We ran GGA-PBEsol on Mn occupying the Ru sublattice at the Σ9 (221)[1-10] symmetric tilt boundary of CsCl-structured RuAl (1.25 solute atoms per nm²) and found that its m_Mn, magnetic moment of the Mn solute is 3.05 μ_B.